CeCrB4 in Pbam by r2SCAN → electrons per atom (filled shells, B 2p) 2.4, band centre from the Fermi level (filled shells, B 2p) -4.28 eV
Ca2CuF6 in P42/mnm by r2SCAN+U → electrons per atom (filled shells, Cu 3d) 9.1, band centre from the valence band top (filled shells, Cu 3d) -2.88 eV, electrons per atom (filled shells, F 2p) 5.8, band centre from the valence band top (filled shells, F 2p) -2.64 eV
Ag5Al in P-62m by r2SCAN → electrons per atom (filled shells, Ag 4d) 9.8, band centre from the Fermi level (filled shells, Ag 4d) -5.12 eV, electrons per atom (filled shells, Al 3p) 2.8, band centre from the Fermi level (filled shells, Al 3p) -3.32 eV
Pd2O2F3 in C2/c by r2SCAN → electrons per atom (filled shells, Pd 4d) 7.9, band centre from the Fermi level (filled shells, Pd 4d) -3.97 eV, electrons per atom (filled shells, O 2p) 4.7, band centre from the Fermi level (filled shells, O 2p) -4.26 eV, electrons per atom (filled shells, F 2p) 5.5, band centre from the Fermi level (filled shells, F 2p) -4.44 eV
C15H8Cl5NO in P-1 by r2SCAN+rVV10 → electrons per atom (filled shells, C 2p) 2.6, band centre from the valence band top (filled shells, C 2p) -5.33 eV, electrons per atom (filled shells, H 1s) 0.7, band centre from the valence band top (filled shells, H 1s) -5.52 eV, electrons per atom (filled shells, O 2p) 4.2, band centre from the valence band top (filled shells, O 2p) -4.45 eV
La3IrTe2 in Fddd by r2SCAN+rVV10 → electrons per atom (filled shells, La 5d) 2.1, band centre from the Fermi level (filled shells, La 5d) -2.76 eV, electrons per atom (filled shells, La 4f) 0.2, band centre from the Fermi level (filled shells, La 4f) -2.39 eV, electrons per atom (filled shells, Ir 5d) 8.0, band centre from the Fermi level (filled shells, Ir 5d) -2.69 eV
YbCdP2O7 in P-1 by r2SCAN → electrons per atom (filled shells, Yb 5d) 0.8, band centre from the Fermi level (filled shells, Yb 5d) -8.18 eV, electrons per atom (filled shells, Yb 4f) 13.7, band centre from the Fermi level (filled shells, Yb 4f) -0.26 eV, electrons per atom (filled shells, Cd 4d) 10, band centre from the Fermi level (filled shells, Cd 4d) -10.74 eV
Pt2ZrSi in Cmcm by r2SCAN → electrons per atom (filled shells, Pt 5d) 8.9, band centre from the Fermi level (filled shells, Pt 5d) -4.43 eV, electrons per atom (filled shells, Zr 4d) 3.0, band centre from the Fermi level (filled shells, Zr 4d) -3.18 eV, electrons per atom (filled shells, Si 3p) 3.0, band centre from the Fermi level (filled shells, Si 3p) -4.95 eV
Ca2Au7Al3 in P2/m by r2SCAN → electrons per atom (filled shells, Au 5d) 9.7, band centre from the Fermi level (filled shells, Au 5d) -5.06 eV, electrons per atom (filled shells, Al 3p) 2.7, band centre from the Fermi level (filled shells, Al 3p) -3.70 eV
Sr2Ag2Al in C2/m by r2SCAN → electrons per atom (filled shells, Ag 4d) 9.9, band centre from the Fermi level (filled shells, Ag 4d) -5.14 eV, electrons per atom (filled shells, Al 3p) 2.8, band centre from the Fermi level (filled shells, Al 3p) -2.00 eV
LaAu2AlSn in P4/nmm by r2SCAN → electrons per atom (filled shells, Al 3p) 2.3, band centre from the Fermi level (filled shells, Al 3p) -3.16 eV, electrons per atom (filled shells, Sn 5s) 1.5, band centre from the Fermi level (filled shells, Sn 5s) -7.78 eV, electrons per atom (filled shells, Sn 5p) 3.0, band centre from the Fermi level (filled shells, Sn 5p) -3.11 eV
Ag8Zn2Sn in C2/m by r2SCAN → electrons per atom (filled shells, Ag 4d) 9.9, band centre from the Fermi level (filled shells, Ag 4d) -5.00 eV, electrons per atom (filled shells, Zn 3d) 10, band centre from the Fermi level (filled shells, Zn 3d) -7.78 eV, electrons per atom (filled shells, Sn 5s) 1.7, band centre from the Fermi level (filled shells, Sn 5s) -7.50 eV